First-principles data

HSE06 on r2SCAN geometries predicts that an O atom (bonded to 2 In and 1 Zn; 2.95 Å from the defect) at interstitial H (charge -1; as H on metal; nearest metals Zn at 1.7 Å, In at 1.8 Å, Zn at 2.7 Å, Zn at 2.8 Å and Zn at 3.0 Å) in amorphous In-Ga-Zn oxide (In:Ga:Zn = 2:1:3) (remark: such values missed their lab check; a learned potential made the glass; usually not the lowest form at this charge; includes a lasting rearrangement of the glass) has a C_Q(¹⁷O) of 4.48 MHz.

HSE06 on r2SCAN geometries predicts that an O atom (bonded to 3 In and 1 Ga; to 2 In and 1 Ga without the defect; 2.85 Å from the defect) at interstitial H (charge -1; as a hydroxyl; nearest metals Ga at 2.5 Å, Ga at 2.6 Å, In at 2.6 Å, Ga at 2.8 Å and In at 2.8 Å) in amorphous In-Ga oxide (In:Ga = 1:2) (remark: such values missed their lab check; a learned potential made the glass; metals trap two of the electrons, and in HSE06 such forms are almost never as stable as charge +1; includes a lasting rearrangement of the glass) has a C_Q(¹⁷O) of 2.96 MHz.

HSE06 on r2SCAN geometries gives an O atom (bonded to 3 In; 3.87 Å from the defect) at an O vacancy holding two H (charge 0; as two H on metals; the missing O was bonded to 2 In and 1 Zn; nearest metals Zn at 1.9 Å, In at 2.2 Å, In at 2.4 Å, Zn at 3.2 Å and In at 3.4 Å) in amorphous In-Zn-O with In:Zn = 5:1 (remark: such values missed their lab check; a learned potential made the glass; the structure isn't a minimum in HSE06) a C_Q(¹⁷O) of 3.19 MHz.

r²SCAN gives an O atom (bonded to 2 In and 1 Ga; 3.24 Å from the defect) at two interstitial H from a split H2 (charge 0; as one H on metal and a hydroxyl; the metals nearest to either H are In at 1.8 Å, Ga at 2.6 Å, In at 2.7 Å, In at 2.7 Å and In at 2.8 Å) in amorphous In-Ga oxide (In:Ga = 2:1) (remark: such values missed their lab check; a learned potential made the glass) a C_Q(¹⁷O) of 4.25 MHz and a quadrupolar asymmetry parameter η_Q of 0.79.

HSE06 on r2SCAN geometries gives an O atom (bonded to 1 In and 2 Zn at 1.93 to 2.00 Å) in amorphous In-Ga-Zn oxide (In:Ga:Zn = 1:3:6) (defect-free, quenched sample 8) (remark: such values missed their lab check; a learned potential made the glass) a C_Q(¹⁷O) of 5.11 MHz.

LAK on r2SCAN geometries gives an O atom (bonded to 1 In and 3 Zn; 3.71 Å from the defect) at an O vacancy (charge +2; the missing O was bonded to 4 Zn; nearest metals Zn at 2.0 Å, Zn at 2.4 Å, Zn at 2.8 Å, Zn at 2.8 Å and Zn at 3.1 Å) in amorphous In-Zn-O with In:Zn = 1:2 (remark: such values missed their lab check; a learned potential made the glass; includes a lasting rearrangement of the glass; the sign means little, as η is near 1) a C_Q(¹⁷O) of 2.47 MHz.

r²SCAN gives an O atom (bonded to 3 Ga and 1 Zn at 1.94 to 2.06 Å) in amorphous oxide with a metal composition of In:Ga:Zn = 1:2:1 (defect-free, melt-quenched sample 8) (remark: such values missed their lab check; a learned potential made the glass) a C_Q(¹⁷O) of 2.93 MHz and a quadrupolar asymmetry parameter η_Q of 0.35.

r²SCAN gives an O atom (bonded to 3 Ga; 3.23 Å from the defect) at an O vacancy with one H 3.0 Å away (charge +1; as H on metal; the missing O was bonded to 2 In and 2 Ga; the metals nearest to the vacant site are In at 2.2 Å, Ga at 2.4 Å, Ga at 2.4 Å, In at 2.8 Å and Ga at 3.4 Å) in amorphous In-Ga-O with In:Ga = 1:1 (remark: such values missed their lab check; a learned potential made the glass) a C_Q(¹⁷O) of 5.16 MHz and a quadrupolar asymmetry parameter η_Q of 0.40.

r²SCAN predicts that an O atom (bonded to 2 In and 2 Ga; 2.77 Å from the defect) at interstitial H (charge -1; as H on metal; nearest metals Ga at 1.6 Å, Ga at 2.1 Å, In at 2.9 Å, Ga at 3.0 Å and Ga at 3.0 Å) in amorphous In-Ga-O with In:Ga = 1:5 (remark: such values missed their lab check; a learned potential made the glass; usually not the lowest form at this charge) has a C_Q(¹⁷O) of -2.06 MHz and a quadrupolar asymmetry parameter η_Q of 0.36.

r²SCAN predicts that an O atom (bonded to 1 Ga and 2 Zn at 1.82 to 1.98 Å) in amorphous oxide with a metal composition of In:Ga:Zn = 2:3:1 (defect-free, melt-quenched sample 5) (remark: such values missed their lab check; a learned potential made the glass) has a C_Q(¹⁷O) of 5.42 MHz and a quadrupolar asymmetry parameter η_Q of 0.55.

r²SCAN predicts that an O atom (bonded to 4 In; 2.68 Å from the defect) at an O vacancy with one H 2.7 Å away (charge -1; as H on metal; the missing O was bonded to 4 In; the metals nearest to the vacant site are In at 1.9 Å, In at 2.3 Å, In at 2.6 Å, In at 2.7 Å and In at 2.8 Å) in amorphous In-Ga-Zn oxide (In:Ga:Zn = 3:1:1) (remark: such values missed their lab check; a learned potential made the glass; it may ionize in a larger cell; metals trap two of the electrons, and in HSE06 such forms are almost never as stable as charge +1) has a C_Q(¹⁷O) of 3.17 MHz and a quadrupolar asymmetry parameter η_Q of 0.51.

r²SCAN gives an O atom (bonded to 4 Zn; 3.28 Å from the defect) at an O vacancy (charge +2; the missing O was bonded to 1 Ga and 3 Zn; nearest metals Ga at 2.0 Å, Zn at 2.1 Å, Zn at 2.6 Å, Zn at 2.7 Å and Ga at 3.2 Å) in amorphous Ga-Zn oxide (Ga:Zn = 1:5) (remark: such values missed their lab check; a learned potential made the glass) a C_Q(¹⁷O) of -2.20 MHz and a quadrupolar asymmetry parameter η_Q of 0.89.

LAK on r2SCAN geometries predicts that an O atom (bonded to 3 In and 1 Zn; 3.10 Å from the defect) at interstitial H (charge -1; as H on metal; nearest metals In at 1.8 Å, Zn at 2.1 Å, Ga at 2.7 Å, Zn at 3.1 Å and Ga at 3.5 Å) in amorphous oxide with a metal composition of In:Ga:Zn = 3:2:1 (remark: such values missed their lab check; a learned potential made the glass; usually not the lowest form at this charge) has a C_Q(¹⁷O) of 2.32 MHz.

r²SCAN gives an O atom (bonded to 3 Ga; 3.55 Å from the defect) at an O vacancy holding two H (charge 0; as two H on metals; the missing O was bonded to 3 Ga and 1 Zn; nearest metals Ga at 1.7 Å, Ga at 2.0 Å, Ga at 2.4 Å, Zn at 2.7 Å and Ga at 3.5 Å) in amorphous oxide with a metal composition of In:Ga:Zn = 1:4:1 (remark: such values missed their lab check; a learned potential made the glass) a C_Q(¹⁷O) of 5.69 MHz and a quadrupolar asymmetry parameter η_Q of 0.27.

r²SCAN predicts that an O atom (bonded to 1 In and 3 Zn; 3.07 Å from the defect) at an O vacancy holding one H (charge +1; as H on metal; the missing O was bonded to 4 Zn; nearest metals Zn at 1.9 Å, Zn at 2.0 Å, Zn at 2.2 Å, Zn at 2.3 Å and Zn at 2.7 Å) in amorphous In-Zn-O with In:Zn = 1:5 (remark: such values missed their lab check; a learned potential made the glass) has a C_Q(¹⁷O) of 1.13 MHz and a quadrupolar asymmetry parameter η_Q of 0.55.

r²SCAN predicts that an O atom (bonded to 2 Ga and 1 Zn; 3.06 Å from the defect) at an O vacancy (charge +2; the missing O was bonded to 2 Ga and 1 Zn; nearest metals Ga at 2.1 Å, Ga at 2.5 Å, Zn at 2.6 Å, Ga at 2.9 Å and Ga at 3.3 Å) in amorphous Ga-Zn oxide (Ga:Zn = 5:1) (remark: such values missed their lab check; a learned potential made the glass; includes a lasting rearrangement of the glass) has a C_Q(¹⁷O) of 6.35 MHz and a quadrupolar asymmetry parameter η_Q of 0.40.

HSE06 on r2SCAN geometries predicts that an O atom (bonded to 3 In and 1 Zn at 2.01 to 2.23 Å) in InGaZnO4 quenched into the amorphous state at 3 K ps⁻¹ (defect-free, melt-quenched sample 6) (remark: such values missed their lab check; a learned potential made the glass) has a C_Q(¹⁷O) of 2.54 MHz.

HSE06 on r2SCAN geometries gives an O atom (bonded to 1 In, 1 Ga and 1 Zn; to 2 In, 1 Ga and 1 Zn without the defect; 3.29 Å from the defect) at an O vacancy (charge 0; the missing O was bonded to 2 In and 1 Zn; nearest metals In at 1.9 Å, Zn at 2.3 Å, Zn at 2.6 Å, In at 2.7 Å and Zn at 3.2 Å) in amorphous oxide with a metal composition of In:Ga:Zn = 2:1:2 (remark: such values missed their lab check; a learned potential made the glass; it may ionize in a larger cell) a C_Q(¹⁷O) of 5.41 MHz.

HSE06 on r2SCAN geometries gives an O atom (bonded to 1 In and 3 Zn; 3.42 Å from the defect) at an O vacancy (charge +2; the missing O was bonded to 2 In and 1 Zn; nearest metals In at 2.4 Å, In at 2.4 Å, Zn at 2.7 Å, Zn at 3.0 Å and Zn at 3.4 Å) in amorphous In-Zn-O with In:Zn = 1:3 (remark: such values missed their lab check; a learned potential made the glass) a C_Q(¹⁷O) of 2.64 MHz.

HSE06 on r2SCAN geometries gives an O atom (bonded to 3 Ga; 2.66 Å from the defect) at an O vacancy with one H 2.1 Å away (charge -1; as H on metal; the missing O was bonded to 3 Ga; the metals nearest to the vacant site are Ga at 1.4 Å, Ga at 1.6 Å, Ga at 2.2 Å, Ga at 3.2 Å and Ga at 3.6 Å) in amorphous form of Ga2O3 (remark: such values missed their lab check; a learned potential made the glass; metals trap two of the electrons) a C_Q(¹⁷O) of 5.52 MHz.

r²SCAN gives an O atom (neighbours Ga at 1.81 Å (which has 4 O), Ga at 1.85 Å (4 O), Ga at 2.17 Å (4 O); 2.59 Å from the defect) at an O vacancy with one H 2.6 Å away (charge -1; as H on metal; the missing O was bonded to 3 Ga; the metals nearest to the vacant site are Ga at 1.4 Å, Ga at 1.6 Å, Ga at 2.2 Å, Ga at 3.4 Å and Zn at 3.4 Å) in amorphous Ga-Zn oxide (Ga:Zn = 2:1) (remark: such values missed their lab check; a learned potential made the glass; metals trap two of the electrons) a C_Q(¹⁷O) of -5.57 MHz and a quadrupolar asymmetry parameter η_Q of 0.84.

HSE06 on r2SCAN geometries predicts that an O atom (bonded to 1 Ga and 3 Zn; 3.16 Å from the defect) at an O vacancy (charge 0; the missing O was bonded to 2 Ga and 1 Zn; nearest metals Ga at 1.6 Å, Zn at 1.7 Å, Ga at 2.8 Å, Zn at 3.0 Å and Ga at 3.2 Å) in amorphous Ga-Zn-O with Ga:Zn = 1:1 (remark: such values missed their lab check; a learned potential made the glass; the sign means little, as η is near 1) has a C_Q(¹⁷O) of 3.40 MHz.

LAK on r2SCAN geometries gives an O atom (neighbours Zn at 2.13 Å (which has 4 O), In at 2.16 Å (6 O), In at 2.16 Å (5 O), In at 2.24 Å (6 O); 1.73 Å from the defect) at an O vacancy (charge +2; the missing O was bonded to 3 In and 1 Zn; nearest metals Zn at 2.0 Å, In at 2.4 Å, In at 2.5 Å, In at 2.6 Å and In at 3.3 Å) in amorphous In-Zn oxide (In:Zn = 2:1) (remark: such values missed their lab check; a learned potential made the glass) a C_Q(¹⁷O) of 2.50 MHz and a quadrupolar asymmetry parameter η_Q of 0.33.

r²SCAN predicts that an O atom (of a hydroxyl; neighbours In at 2.21 Å (which has 5 O), In at 2.24 Å (6 O), In at 2.25 Å (6 O); H at 0.970 Å; 0.97 Å from the defect) at an O vacancy holding two H (charge +2; as one H on metal and a hydroxyl; the missing O was bonded to 3 In and 1 Ga; nearest metals In at 2.1 Å, Ga at 2.2 Å, In at 2.2 Å, In at 2.5 Å and In at 3.4 Å) in amorphous In-Ga-O with In:Ga = 3:1 (remark: such values missed their lab check; a learned potential made the glass) has a C_Q(¹⁷O) of -6.28 MHz and a quadrupolar asymmetry parameter η_Q of 0.41.